Simulation summary

| Crystal | Symmetry | System | Method | Remark | Result |
|---|---|---|---|---|---|
| the reaction SiH3Cl* → SiH3* + Cl* on Si-terminated TaSi2(10-12) precovered with 7.9 CH3 per nm² | - | 1.53 nm² cell | optB88-vdW//rev-vdW-DF2 | the same calculation in rev-vdW-DF2 missed its lab check on clean surfaces' barriers; the layer has a lower arrangement that the search missed; the barrier may be far too high, as the path may not begin at the reactant's lowest pose; the saddle has no imaginary mode on a rigid slab; the surface itself rearranges; further bonds break past the saddle | energy of the transition state relative to the gas-phase reactant 0.68 eV; energy of the transition state less that on the clean surface, both relative to the gas 1.18 eV |
| chlorine incorporated in place of oxygen in an amorphous oxide of In, Ga and Zn in the atomic ratio 5:1:3 | - | average over sites | HISS | a learned potential made the glass; not checked against measurements; the sites that gave a value needn't be typical; some of the neutral vacancies are shallow in r2SCAN, and may ionise in a larger cell | Fermi level, counted upwards from the conduction band minimum, at which the ion takes two electrons and parts into a neutral O vacancy and a distant ion (charge +1) 0.28 eV |
| clean β-Ga2O3(010) | - | reaction GaCl3* + N2H4(g) → GaCl3(N2H4)* at a top Ga atom (originally bonded to 3 O), 1.37 nm² supercell | r2SCAN+rVV10 | not checked against measurements; a state may be metastable; the surface is metastable, as it has a lower form | reaction energy of the ligand's uptake -1.68 eV |
| missing O atom near the interface of noncrystalline Al2O3 with the β-Ga2O3(-201) surface | - | 6.0 Å into the β-Ga2O3 from interface 2, total charge +1, reaction: H in the O vacancy → the vacancy + H on a nearby anion | r2SCAN | one path at one site in one model; only H's modes are counted; not checked against measurements | zero-point correction to the forward barrier (with hydrogen) -0.050 eV; zero-point correction to the forward barrier (with deuterium) -0.036 eV; zero-point correction to the reverse barrier (with hydrogen) -0.159 eV; zero-point correction to the reverse barrier (with deuterium) -0.112 eV; zero-point correction to the reaction energy (with hydrogen) 0.109 eV; zero-point correction to the reaction energy (with deuterium) 0.077 eV |
| the gas-phase protolysis WBr5 + HN(CH3)2 → W(N(CH3)2)Br4 + HBr | - | - | PBE0-D3(BJ)//ωB97X-D3(BJ) | the same calculation in ωB97M-V missed its lab check on activation energies; strong spin-orbit coupling is left out | activation enthalpy at 298 K (from separated reactants, doublet path) 15.6 kJ/mol |
| loss of one H atom from adsorbed CH3CH(CH3)OH to the Mo(110) surface, leaving CH3CH(CH3)O* and H*, at an oxygen precoverage of 10.7 atoms per nm² | - | supercell area of 1.12 nm² | rev-vdW-DF2 | the layer has a lower arrangement that the search missed | O-H distance in the transition state (breaking bond) 1.30 Å; magnitude of the transition state's imaginary frequency (rigid slab) 1481 cm-1; net Bader charge on the adsorbate in the transition state -0.30 e; zero-point correction to the forward barrier -0.20 eV |
| fluorinated bixbyite In2O3(111) with 3.4 F/nm² | - | ligand transfer F* + Zn(CH3)2 → CH3* + ZnF(CH3), which hands CH3 to a top In atom (originally bonded to 3 O and 3 F), 1.78 nm² supercell | RPBE//r2SCAN+rVV10 | r2SCAN+rVV10 missed its lab check on barriers; a higher saddle may lie on the way; the barrier may be largely the molecule's release from another site | transition-state energy (relative to the separated reactants) 1.34 eV; reverse barrier (from the adsorbed products) 0.91 eV |
| BN | F-43m | Cu on B's site, charge -1, 1 unpaired electron, no free-carrier scattering, 1e20 defects/cm³ | HSE06 (partly with r2SCAN force constants) + T-matrix and Boltzmann transport | the same calculation in r2SCAN missed its lab check on dopants that give free carriers; the defect's scattering is probably a little low; leaves out scattering by the defect's spin or reorientation; rough, as its electronic state depends on the k-points; the force constants are rough | mean phonon-defect scattering rate (3 THz) 1.8 ns⁻¹; mean phonon-defect scattering rate (4 THz) 18 ns⁻¹; mean phonon-defect scattering rate (6 THz) 210 ns⁻¹; mean phonon-defect scattering rate (8 THz) 250 ns⁻¹; mean phonon-defect scattering rate (12 THz) 200 ns⁻¹; mean phonon-defect scattering rate (16 THz) 160 ns⁻¹ |